compound  system  theory  remark  segregation energy from a substitutional site in bulk Ti (negative if bound) [eV]
Cd at the [12̄10](101̄2) STGB in hcp Ti (tilt axis [12̄10], boundary plane (101̄2))  on a Ti site at a distance of 3.2 Å from the grain boundary plane, 1 solute atom per 0.81 nm² of boundary  DFT (r2SCAN)  this method missed its lab check; the host has moments that may be an artifact  -0.13